{"formula": "Mg substituting for the Ga of a Ga dangling bond with three N back-bonds near the interface of SiO2 on the polar faces of GaN", "case": "0.6 Å into the GaN from its (0001) gallium-face interface with SiO2 (interface 1)", "xc": "HISS", "remark": "one site in one model; a hybrid's energy for a metal is a doubtful reference; not checked against measurements", "passivation reaction energy (negative if exothermic) exchanging atoms with hcp Mg and α-Ga (Fermi level at mid-gap of GaN) [eV]": -0.69}